Task: estimate the HSE06 result for In$_{2}$SiO$_{5}$ in Pnnm.
Answer: volume 14.3 A^3/atom